DFT results

TiNbAl6 intermetallic [No. 12], neutral point defect V_{Al} (next to 8 Al, 3 Nb and 1 Ti), 24-atom cell, from the pure elements
functional: DFT-PBEsol
defect formation enthalpy ΔHf: 2.87 eV

hafnium tantalum silicide HfTa2Si6, slab model of the (001) surface, about 13 Å thick ({0001} on the underlying hexagonal axes)
functional: DFT-PBEsol
remark: doubtful
D(E) averaged from about 0.2 eV below to about 0.2 eV above EF: 0.443 states/eV per atom